crystal	symmetry	theory	remark	bandgap pressure coefficient α_P [meV/GPa]	theoretical band gap volume deformation potential [eV]	theoretical rate of change of the minimum vertical gap with the natural logarithm of volume [eV]	bulk modulus of elasticity [GPa]
C5H9N2O8Tm	C2221	r2SCAN+rVV10	4f levels left out	-27.7	1.29	0.84	46.4